InGaZnO$_4$ in the amorphous phase, In atom (neighbours O at 2.03, 2.10, 2.12, 2.17 and 2.24 Å; nearest metal Ga at 2.96 Å; 4.79 Å from the defect) at an O vacancy (charge +1; the missing O was bonded to 1 In, 1 Ga and 2 Zn; nearest metals Ga at 1.8 Å, Zn at 2.1 Å, Zn at 2.1 Å, In at 2.7 Å and In at 3.2 Å) | r2SCAN (remark: not checked against measurements; a learned potential made the glass; this method's Ga and In couplings were 30 to 70% too small in two measured radicals; the isotropic part lacks core polarization; this form is never the stable one in HSE06) | ¹¹⁵In Fermi contact hyperfine coupling: 57.3 MHz | principal ¹¹⁵In hyperfine coupling constant of least magnitude: 55.7 MHz | second-strongest principal hyperfine coupling to the indium-115 nucleus: 55.8 MHz | strongest principal hyperfine coupling to the indium-115 nucleus: 60.3 MHz